Calculated properties

With ωB97M-V//ωB97X-D3(BJ), we obtain for the gas-phase dissociative ionization e⁻ + Al(nBu)Cl2 → AlCl2⁺ + nBu + 2 e⁻ (remark: not checked against measurements) a thermochemical threshold energy at 0 K of 11.26 eV. Calculations on Ta(C2H5)Cl4* → Ta(C2H4)Cl4* + H* on the Al-terminated Al3Ta(110) surface with harmonic transition-state theory on rev-vdW-DF2 (remark: this method missed its lab check on barriers; the barrier may be too low, as DFT didn't follow the whole path) yield a log10 of the forward rate constant in s⁻¹ (200 °C) of 7.0, a log10 of the forward rate constant in s⁻¹ (300 °C) of 7.9, a log10 of the forward rate constant in s⁻¹ (400 °C) of 8.6 and a log10 of the backward rate constant in s⁻¹ (300 °C, per site at unit coverages) of 10.2. Calculations on the reaction CoI(CO)(g) + e⁻ → CoI⁻(g) + CO(g) with ωB97M-V//ωB97X-D3(BJ) (remark: not checked against measurements; a ground state's spin is unsure) yield a thermochemical threshold energy at 0 K of 0.10 eV. With optB88-vdW//rev-vdW-DF2, we obtain for Co2Al5 (space group P63/mmc) a harmonic enthalpy of formation at 298 K of -0.470 eV/atom.